Calculated properties

- CaMg2CdO4 (space group Cmmm), -1.5% biaxial strain parallel to (001): vdW-DF2 energy relative to the unstrained cell 4.641 meV/atom, mean in-plane stress, positive in tension -3.957 GPa
- AlBAsSb (space group Pmm2): PET-MAD-S 1.6 (machine-learned potential) energy of formation 0.07 eV per atom
- CsTlSiCl5Br (space group Imm2): SevenNet-0 (machine-learned potential) (remark: without LO-TO splitting) top optical phonon 468 cm⁻¹
- V6WMo (space group P4/mmm): PET-OMAD-S (machine-learned potential) elastic constant C44 15.98 GPa, Poisson's ratio (Hill average) 0.431, longitudinal speed of sound in a polycrystal 5.038 km/s, transverse speed of sound in a polycrystal 1.751 km/s, elastic Debye temperature 248.6 K
- Zn3STe2 (space group Imm2): PET-MAD-S 1.6 (machine-learned potential) volume 25.2 Å³ per atom
- AlPTeSe3 (space group P1): DFT-PBEsol mean electron mass 0.55 electron masses
- SiC (space group P-6m2), -0.5% uniaxial strain along [11-20]: hybrid DFT (HSE06) computed band gap 2.63 eV [measured: unstrained SiC (phase not stated): band gap 2.86 eV (298 K, one of two polymorphs)]
- TiWMo2Si8 (space group Pmmm): hybrid DFT (HSE06) density of states within about 0.4 eV of the Fermi level 0.185 states/eV per atom
- BaSr3O4 (space group Pm-3m): DFT (r2SCAN) (remark: without LO-TO splitting) top optical phonon 301 cm⁻¹
- In5N4Sb (space group R3m): DFT (r2SCAN) volume 18.7 Å³ per atom
- Cd2MnSe3 (space group P6_3mc): DFT (r2SCAN) (remark: not the ground state) energy of formation -0.81 eV per atom
- Y2SnMoO8 (space group I-4): DFT-PBEsol energy of formation -2.69 eV per atom